First-principles data

## CoZr2 [I4/mcm]
r2SCAN results
lowest optical-branch frequency at the BZ center (negative for an imaginary mode): 86.07 cm-1

## AgRbTe [P63/mmc]
PET-OMat-S+D3(BJ) (machine-learned potential) results
lowest optical-branch frequency at the BZ center (negative for an imaginary mode): 37.70 cm-1

## CuGa2AsS2 [I-4m2], -1% uniaxial strain along [100]
PBEsol results
lowest optical-branch frequency at the BZ center (negative for an imaginary mode): 68.55 cm-1

## Mg6O8Ti [Fm-3m], -1.5% uniaxial strain along [001]
SevenNet-0 (machine-learned potential) results
lowest optical-branch frequency at the BZ center (negative for an imaginary mode): 155.7 cm-1

## CdMgO3Zn [P1]
r2SCAN results
lowest optical-branch frequency at the BZ center (negative for an imaginary mode): 70.57 cm-1
mean electronic dielectric constant ε_∞: 4.113
zero-frequency electronic refractive index (directional average): 2.028

## Ga5N4Sb [Cm]
MACE-MPA-0 (machine-learned potential) results
lowest optical-branch frequency at the BZ center (negative for an imaginary mode): 67.76 cm-1

## HfSe2SnTe2 [P-3m1], -1.2% uniaxial strain along [0001]
rev-vdW-DF2 results
lowest optical-branch frequency at the BZ center (negative for an imaginary mode): 20.66 cm-1

## inverse Heusler Mn2RuSn, on the lattice of Mn2FeSn
r2SCAN results
lowest optical-branch frequency at the BZ center (negative for an imaginary mode): 170.0 cm-1

## CdSe4SnZn [I-4], -1% biaxial strain in the (001) plane
r2SCAN results
lowest optical-branch frequency at the BZ center (negative for an imaginary mode): 58.61 cm-1
mean electronic dielectric constant ε_∞: 6.984
zero-frequency electronic refractive index (directional average): 2.643

## Rh3Sb [Pm-3m], -2.4% biaxial strain in the (001) plane
PET-OMat-S (machine-learned potential) results
lowest optical-branch frequency at the BZ center (negative for an imaginary mode): 112.9 cm-1

## Ge2In2S7 [Fd-3m]
HSE06 results
lowest optical-branch frequency at the BZ center (negative for an imaginary mode): -66.43 cm-1

## Ag2Ba2F2SeTe [P4mm]
PET-MAD-S 1.6 (machine-learned potential) results
lowest optical-branch frequency at the BZ center (negative for an imaginary mode): 52.15 cm-1